Relaxed structures from a DFT study of Te on Si's site at the 90° Shockley partial in Si (Fd-3m)

They can include metastable forms and reference structures, such as a clean host or a free molecule. Learned potentials proposed many of the starting structures, and made any amorphous part.

The defect in the dipole's cell (Si575Te), relaxed in r2SCAN:
576
Lattice="18.8433 -18.9121 -0.0004 21.0148 18.9121 -0.0003 0 0 15.3992" pbc="T T T"
Si 23.083 -12.988 0.045
Si 18.671 -12.2 0.042
Si 25.257 -12.156 0.036
Si 11.931 -9.848 0.035
Si 18.638 -9.841 -0.002
Si 14.169 -9.049 0.001
Si 9.712 -5.784 0.049
Si 30.719 5.797 0.047
Si 28.518 9.866 0.028
Si 15.164 12.169 0.035
Si 21.763 12.223 0.033
Si 17.336 13.007 0.04
Si 23.977 13.011 0.044
Si 21.007 -16.146 0.105
Si 16.553 -15.345 0.096
Si 16.455 -12.986 0.051
Si 7.486 -6.649 0.05
Si 9.701 -3.368 0.07
Si 31.772 -2.884 0.127
Si 5.072 -2.741 0.112
Si 35.355 2.764 0.11
Si 8.649 2.899 0.128
Si 30.726 3.382 0.067
Si 4.34 3.572 0.103
Si 32.949 6.666 0.054
Si 17.237 15.361 0.103
Si 23.874 15.37 0.094
Si 19.408 16.181 0.096
Si 37.939 -0.378 0.194
Si 2.482 0.409 0.197
Si 4.739 -0.386 0.264
Si 35.681 0.409 0.263
Si 31.329 -0.606 0.532
Si 9.093 0.621 0.535
Si 29.058 -0.615 1.424
Si 11.362 0.623 1.425
Si 15.744 -0.404 1.687
Si 22.41 -0.387 1.749
Si 18.003 0.386 1.749
Si 24.67 0.403 1.686
Si 23.052 8.953 1.659
Si 26.367 -5.923 1.84
Si 26.427 -3.584 1.8
Si 13.148 -3.478 1.823
Si 19.895 -3.543 1.823
Si 28.643 -2.898 1.782
Si 15.446 -2.747 1.816
Si 22.129 -2.735 1.812
Si 18.287 2.731 1.809
Si 24.976 2.747 1.813
Si 11.779 2.906 1.782
Si 20.52 3.535 1.819
Si 27.273 3.481 1.821
Si 13.995 3.587 1.798
Si 14.054 5.927 1.838
Si 15.294 -9.838 1.931
Si 21.945 -9.842 1.917
Si 28.519 -9.798 1.862
Si 17.524 -9.055 1.918
Si 24.141 -9.035 1.905
Si 30.735 -6.787 1.857
Si 17.556 -6.693 1.874
Si 24.161 -6.691 1.862
Si 13.084 -5.855 1.88
Si 19.788 -5.901 1.864
Si 20.632 5.892 1.853
Si 27.346 5.861 1.875
Si 22.878 6.634 1.857
Si 16.262 6.694 1.858
Si 9.689 6.798 1.858
Si 16.257 9.039 1.897
Si 11.903 9.809 1.861
Si 18.444 9.867 1.873
Si 25.193 9.865 1.919
Si 20.617 13.043 1.934
Si 17.693 -16.136 2.029
Si 19.891 -15.345 2.022
Si 13.09 -13.014 1.984
Si 19.786 -12.99 1.973
Si 15.317 -12.208 1.97
Si 21.984 -12.196 1.963
Si 10.818 -9.022 1.961
Si 10.829 -6.619 1.962
Si 32.913 -5.978 1.964
Si 6.333 -5.876 1.983
Si 32.853 -3.647 2.039
Si 6.253 -3.503 2.023
Si 34.981 -2.753 2.037
Si 8.474 -2.643 2.031
Si 31.956 2.66 2.029
Si 5.439 2.775 2.038
Si 34.176 3.526 2.023
Si 7.57 3.663 2.041
Si 7.509 5.994 1.967
Si 29.601 6.632 1.961
Si 29.618 9.034 1.959
Si 18.431 12.219 1.965
Si 25.12 12.234 1.96
Si 20.528 15.394 2.015
Si 22.734 16.162 2.026
Si 1.41 -0.39 2.117
Si 39.014 0.416 2.115
Si 34.616 -0.406 2.212
Si 5.808 0.429 2.211
Si 8.088 -0.307 2.394
Si 32.334 0.322 2.391
Si 12.373 -0.312 3.418
Si 28.041 0.315 3.419
Si 25.747 -0.396 3.588
Si 14.666 0.394 3.587
Si 29.646 -3.745 3.732
Si 16.548 -3.544 3.747
Si 23.196 -3.529 3.74
Si 18.807 -2.754 3.744
Si 12.024 -2.652 3.74
Si 25.418 -2.739 3.716
Si 19.082 -0.406 3.679
Si 21.331 0.407 3.679
Si 14.995 2.732 3.715
Si 28.397 2.655 3.738
Si 21.611 2.758 3.742
Si 17.214 3.513 3.739
Si 23.873 3.541 3.745
Si 10.778 3.756 3.733
Si 18.637 -9.841 3.848
Si 25.224 -9.822 3.834
Si 20.851 -9.047 3.836
Si 27.421 -9.048 3.789
Si 14.197 -6.669 3.808
Si 20.881 -6.69 3.794
Si 27.422 -6.728 3.769
Si 29.641 -6.051 3.77
Si 16.449 -5.905 3.794
Si 23.095 -5.885 3.782
Si 17.306 5.868 3.782
Si 23.992 5.897 3.791
Si 10.783 6.061 3.771
Si 19.53 6.633 3.791
Si 13.003 6.737 3.769
Si 26.239 6.673 3.807
Si 19.306 8.954 3.834
Si 12.999 9.058 3.789
Si 15.195 9.837 3.834
Te 21.793 9.857 3.836
Si 16.552 -15.345 3.946
Si 16.455 -12.986 3.901
Si 23.084 -12.988 3.895
Si 18.67 -12.2 3.892
Si 25.257 -12.156 3.885
Si 11.932 -9.847 3.885
Si 14.169 -9.048 3.851
Si 7.48 -6.652 3.905
Si 9.71 -5.784 3.9
Si 9.699 -3.37 3.92
Si 30.726 3.382 3.918
Si 30.72 5.798 3.897
Si 32.949 6.667 3.903
Si 26.277 9.052 3.85
Si 28.507 9.863 3.884
Si 15.162 12.171 3.886
Si 21.757 12.52 3.905
Si 17.331 13.012 3.896
Si 24.026 13.04 3.903
Si 23.883 15.394 3.948
Si 21.007 -16.146 3.956
Si 31.773 -2.884 3.978
Si 5.086 -2.728 3.963
Si 37.941 -0.382 4.048
Si 2.483 0.409 4.049
Si 35.355 2.763 3.961
Si 8.65 2.898 3.978
Si 4.341 3.572 3.954
Si 17.236 15.364 3.954
Si 19.411 16.173 3.957
Si 4.744 -0.377 4.115
Si 35.682 0.408 4.113
Si 31.329 -0.606 4.382
Si 9.094 0.62 4.383
Si 29.058 -0.615 5.274
Si 11.364 0.624 5.274
Si 15.745 -0.405 5.536
Si 24.671 0.404 5.537
Si 26.428 -3.584 5.648
Si 28.643 -2.898 5.632
Si 22.409 -0.386 5.597
Si 18.003 0.386 5.597
Si 11.779 2.907 5.632
Si 13.995 3.588 5.649
Si 28.519 -9.798 5.711
Si 30.735 -6.787 5.707
Si 17.557 -6.693 5.724
Si 24.161 -6.691 5.712
Si 13.085 -5.856 5.729
Si 19.788 -5.901 5.714
Si 26.367 -5.923 5.689
Si 13.149 -3.477 5.672
Si 19.894 -3.543 5.672
Si 15.446 -2.747 5.666
Si 22.129 -2.734 5.66
Si 18.288 2.732 5.662
Si 24.976 2.747 5.665
Si 20.521 3.537 5.673
Si 27.273 3.482 5.671
Si 14.054 5.928 5.69
Si 20.631 5.894 5.721
Si 27.346 5.861 5.73
Si 22.873 6.647 5.729
Si 16.262 6.695 5.715
Si 9.689 6.798 5.707
Si 11.903 9.809 5.712
Si 13.09 -13.014 5.834
Si 19.786 -12.99 5.823
Si 15.317 -12.208 5.82
Si 21.984 -12.196 5.813
Si 15.293 -9.838 5.78
Si 21.946 -9.842 5.766
Si 17.525 -9.055 5.767
Si 10.819 -9.022 5.811
Si 24.142 -9.035 5.754
Si 10.83 -6.62 5.812
Si 32.913 -5.978 5.818
Si 6.334 -5.874 5.838
Si 7.51 5.994 5.816
Si 29.6 6.631 5.811
Si 16.258 9.04 5.762
Si 29.618 9.035 5.812
Si 18.444 9.866 5.807
Si 25.191 9.868 5.789
Si 18.429 12.221 5.815
Si 25.122 12.235 5.832
Si 17.693 -16.136 5.879
Si 19.891 -15.345 5.873
Si 32.853 -3.647 5.891
Si 6.253 -3.503 5.877
Si 34.981 -2.752 5.891
Si 8.473 -2.643 5.882
Si 31.956 2.66 5.879
Si 5.44 2.775 5.89
Si 34.176 3.527 5.872
Si 7.57 3.663 5.89
Si 20.613 13.05 5.873
Si 20.526 15.4 5.887
Si 22.734 16.164 5.885
Si 1.409 -0.389 5.969
Si 39.012 0.416 5.969
Si 23.039 8.967 6
Si 34.616 -0.405 6.063
Si 5.81 0.429 6.066
Si 8.09 -0.307 6.245
Si 32.334 0.323 6.242
Si 12.38 -0.306 7.269
Si 28.042 0.315 7.268
Si 25.749 -0.395 7.437
Si 14.672 0.4 7.436
Si 19.08 -0.406 7.529
Si 21.332 0.405 7.528
Si 27.421 -9.049 7.638
Si 20.881 -6.689 7.643
Si 27.422 -6.729 7.618
Si 29.641 -6.051 7.621
Si 16.45 -5.905 7.644
Si 23.095 -5.884 7.632
Si 29.646 -3.745 7.582
Si 16.548 -3.544 7.597
Si 23.196 -3.527 7.589
Si 18.806 -2.755 7.594
Si 25.419 -2.738 7.565
Si 12.03 -2.646 7.59
Si 15.002 2.743 7.565
Si 28.397 2.657 7.589
Si 21.611 2.751 7.595
Si 17.225 3.531 7.589
Si 23.871 3.531 7.6
Si 10.777 3.756 7.583
Si 17.325 5.886 7.634
Si 10.781 6.061 7.621
Si 13.001 6.736 7.62
Si 19.539 6.69 7.648
Si 12.993 9.057 7.642
Si 23.084 -12.988 7.745
Si 18.671 -12.2 7.741
Si 25.257 -12.156 7.735
Si 11.931 -9.848 7.735
Si 18.638 -9.84 7.697
Si 25.224 -9.823 7.684
Si 14.169 -9.049 7.701
Si 20.852 -9.047 7.685
Si 14.197 -6.669 7.659
Si 9.713 -5.783 7.749
Si 30.719 5.797 7.748
Si 23.985 5.896 7.658
Si 26.232 6.678 7.657
Si 19.568 9.048 7.697
Si 26.282 9.056 7.717
Si 15.186 9.836 7.695
Si 21.77 9.869 7.747
Si 28.516 9.866 7.74
Si 15.164 12.17 7.737
Si 21.007 -16.146 7.806
Si 16.552 -15.345 7.796
Si 16.455 -12.986 7.75
Si 7.486 -6.648 7.758
Si 9.701 -3.368 7.771
Si 31.772 -2.884 7.828
Si 5.072 -2.74 7.814
Si 35.354 2.765 7.811
Si 8.649 2.899 7.829
Si 30.726 3.382 7.767
Si 4.341 3.572 7.804
Si 32.949 6.666 7.754
Si 21.762 12.227 7.755
Si 17.335 13.009 7.752
Si 23.977 13.012 7.759
Si 17.237 15.362 7.806
Si 23.874 15.371 7.801
Si 19.408 16.185 7.821
Si 37.938 -0.375 7.904
Si 2.482 0.41 7.9
Si 4.739 -0.385 7.964
Si 35.68 0.411 7.965
Si 31.329 -0.606 8.232
Si 9.094 0.621 8.235
Si 29.058 -0.615 9.124
Si 11.364 0.625 9.124
Si 15.746 -0.402 9.386
Si 22.41 -0.387 9.447
Si 18.005 0.39 9.448
Si 24.673 0.401 9.388
Si 26.367 -5.924 9.539
Si 26.428 -3.586 9.498
Si 13.15 -3.476 9.523
Si 19.896 -3.543 9.522
Si 28.642 -2.898 9.481
Si 15.448 -2.745 9.515
Si 22.13 -2.736 9.511
Si 18.29 2.737 9.51
Si 24.977 2.743 9.519
Si 11.78 2.907 9.482
Si 20.523 3.545 9.521
Si 27.274 3.483 9.521
Si 13.996 3.59 9.498
Si 14.056 5.929 9.539
Si 15.295 -9.838 9.63
Si 21.945 -9.841 9.616
Si 28.516 -9.798 9.562
Si 17.526 -9.055 9.617
Si 24.141 -9.035 9.604
Si 30.735 -6.787 9.557
Si 17.557 -6.693 9.573
Si 24.161 -6.691 9.561
Si 13.086 -5.855 9.58
Si 19.789 -5.901 9.563
Si 20.635 5.903 9.567
Si 27.343 5.863 9.579
Si 16.262 6.698 9.563
Si 22.865 6.698 9.573
Si 9.688 6.798 9.558
Si 16.279 9.043 9.607
Si 22.912 9.06 9.631
Si 11.899 9.808 9.564
Si 18.474 9.855 9.621
Si 25.139 9.857 9.632
Si 17.693 -16.134 9.73
Si 19.891 -15.344 9.723
Si 13.091 -13.014 9.684
Si 19.786 -12.989 9.672
Si 15.317 -12.207 9.669
Si 21.984 -12.195 9.663
Si 10.822 -9.023 9.663
Si 10.831 -6.619 9.663
Si 32.913 -5.979 9.668
Si 6.326 -5.878 9.686
Si 32.853 -3.647 9.741
Si 6.251 -3.507 9.725
Si 34.981 -2.754 9.741
Si 8.472 -2.644 9.732
Si 31.956 2.66 9.729
Si 5.439 2.772 9.739
Si 34.177 3.527 9.723
Si 7.569 3.662 9.741
Si 7.509 5.994 9.667
Si 29.599 6.632 9.661
Si 29.622 9.035 9.665
Si 18.442 12.21 9.664
Si 25.116 12.226 9.675
Si 20.636 13.014 9.682
Si 20.533 15.37 9.727
Si 22.731 16.16 9.732
Si 1.409 -0.392 9.818
Si 39.015 0.42 9.82
Si 34.615 -0.407 9.913
Si 5.808 0.426 9.913
Si 8.088 -0.307 10.094
Si 32.334 0.323 10.092
Si 12.378 -0.307 11.118
Si 28.042 0.314 11.118
Si 25.75 -0.401 11.287
Si 14.672 0.401 11.287
Si 29.645 -3.745 11.432
Si 16.55 -3.542 11.447
Si 23.196 -3.53 11.439
Si 18.81 -2.753 11.443
Si 25.419 -2.743 11.415
Si 12.028 -2.649 11.44
Si 19.082 -0.404 11.379
Si 21.335 0.407 11.379
Si 15.003 2.743 11.415
Si 28.398 2.655 11.438
Si 21.612 2.757 11.442
Si 17.225 3.533 11.439
Si 23.871 3.546 11.445
Si 10.777 3.756 11.432
Si 18.637 -9.841 11.547
Si 25.222 -9.822 11.534
Si 20.852 -9.047 11.536
Si 27.418 -9.048 11.488
Si 14.199 -6.668 11.508
Si 20.881 -6.69 11.493
Si 27.422 -6.728 11.469
Si 29.641 -6.051 11.47
Si 16.452 -5.904 11.494
Si 23.095 -5.886 11.482
Si 17.328 5.89 11.481
Si 23.976 5.907 11.491
Si 10.782 6.061 11.47
Si 13.002 6.737 11.468
Si 19.54 6.696 11.492
Si 26.228 6.679 11.507
Si 13.001 9.057 11.488
Si 19.574 9.053 11.534
Si 26.265 9.061 11.55
Si 15.197 9.835 11.534
Si 21.785 9.857 11.544
Si 16.552 -15.343 11.646
Si 16.455 -12.985 11.601
Si 23.083 -12.989 11.594
Si 18.671 -12.2 11.591
Si 25.256 -12.156 11.585
Si 11.937 -9.847 11.585
Si 14.173 -9.047 11.551
Si 7.481 -6.651 11.604
Si 9.711 -5.784 11.599
Si 9.7 -3.368 11.619
Si 30.727 3.382 11.617
Si 30.72 5.797 11.597
Si 32.95 6.667 11.603
Si 28.501 9.863 11.584
Si 15.168 12.169 11.585
Si 21.759 12.217 11.593
Si 17.339 13.005 11.595
Si 23.972 13.007 11.601
Si 23.873 15.366 11.647
Si 21.007 -16.147 11.656
Si 31.771 -2.884 11.677
Si 5.07 -2.742 11.662
Si 37.942 -0.385 11.748
Si 2.482 0.408 11.749
Si 35.356 2.762 11.661
Si 8.65 2.898 11.678
Si 4.341 3.571 11.653
Si 17.239 15.358 11.653
Si 19.414 16.169 11.657
Si 4.739 -0.387 11.814
Si 35.684 0.407 11.813
Si 31.328 -0.606 12.082
Si 9.094 0.62 12.084
Si 29.058 -0.616 12.974
Si 11.364 0.625 12.973
Si 15.746 -0.402 13.236
Si 24.674 0.4 13.234
Si 26.427 -3.585 13.349
Si 28.642 -2.898 13.331
Si 22.411 -0.387 13.297
Si 18.005 0.389 13.298
Si 11.78 2.908 13.331
Si 13.996 3.59 13.348
Si 28.516 -9.798 13.41
Si 30.735 -6.787 13.406
Si 17.557 -6.693 13.424
Si 24.161 -6.691 13.412
Si 13.086 -5.855 13.428
Si 19.789 -5.901 13.414
Si 26.367 -5.924 13.39
Si 13.151 -3.476 13.372
Si 19.895 -3.543 13.373
Si 15.448 -2.746 13.366
Si 22.13 -2.735 13.36
Si 18.29 2.736 13.36
Si 24.978 2.74 13.357
Si 20.523 3.544 13.371
Si 27.274 3.482 13.37
Si 14.056 5.929 13.388
Si 20.636 5.901 13.407
Si 27.344 5.862 13.425
Si 16.262 6.698 13.409
Si 22.865 6.696 13.42
Si 9.688 6.798 13.407
Si 22.913 9.059 13.446
Si 11.899 9.808 13.409
Si 13.091 -13.014 13.534
Si 19.786 -12.99 13.522
Si 15.317 -12.207 13.52
Si 21.984 -12.195 13.513
Si 15.295 -9.837 13.481
Si 21.945 -9.842 13.466
Si 17.526 -9.054 13.467
Si 10.822 -9.023 13.509
Si 24.141 -9.035 13.455
Si 10.83 -6.62 13.511
Si 32.914 -5.98 13.514
Si 6.326 -5.878 13.534
Si 7.508 5.994 13.516
Si 29.6 6.631 13.509
Si 16.279 9.042 13.451
Si 29.623 9.035 13.504
Si 18.474 9.855 13.459
Si 25.139 9.856 13.477
Si 18.441 12.209 13.513
Si 25.116 12.226 13.515
Si 20.636 13.011 13.519
Si 17.693 -16.134 13.578
Si 19.891 -15.345 13.572
Si 32.853 -3.648 13.589
Si 6.25 -3.507 13.573
Si 34.981 -2.755 13.587
Si 8.471 -2.644 13.581
Si 31.957 2.66 13.578
Si 5.439 2.772 13.588
Si 34.177 3.527 13.571
Si 7.569 3.663 13.59
Si 20.533 15.368 13.571
Si 22.731 16.159 13.578
Si 1.408 -0.393 13.667
Si 39.015 0.419 13.664
Si 34.616 -0.407 13.761
Si 5.808 0.426 13.762
Si 8.088 -0.308 13.944
Si 32.335 0.323 13.941
Si 12.379 -0.306 14.969
Si 28.043 0.315 14.968
Si 25.749 -0.396 15.137
Si 14.671 0.4 15.137
Si 19.08 -0.407 15.23
Si 21.332 0.403 15.229
Si 27.421 -9.049 15.338
Si 20.881 -6.689 15.344
Si 27.422 -6.729 15.319
Si 29.641 -6.051 15.319
Si 16.449 -5.905 15.344
Si 23.095 -5.884 15.332
Si 29.646 -3.746 15.282
Si 16.548 -3.545 15.297
Si 23.197 -3.528 15.29
Si 18.806 -2.756 15.294
Si 25.42 -2.738 15.265
Si 12.029 -2.647 15.289
Si 15.002 2.743 15.264
Si 21.611 2.748 15.288
Si 28.397 2.657 15.288
Si 17.225 3.531 15.288
Si 23.872 3.525 15.287
Si 10.777 3.755 15.282
Si 17.326 5.886 15.328
Si 23.989 5.888 15.322
Si 10.781 6.06 15.32
Si 13.001 6.736 15.317
Si 19.539 6.689 15.335
Si 12.993 9.056 15.335
Si 21.772 9.866 15.341
Si 25.224 -9.823 15.384
Si 20.852 -9.047 15.386
Si 14.196 -6.669 15.359
Si 26.233 6.676 15.356
Si 19.569 9.047 15.374
Si 26.284 9.055 15.381
Si 15.186 9.835 15.373
